HSE06 run on Sc2S3 (R-3m) finished: calculated band-gap energy = 2.61 eV; vs measured: Sc2S3 (Fddd): band gap 2.8 eV
r2SCAN run on Au6Ca (C2/c) finished: calculated band-gap energy = 0.00 eV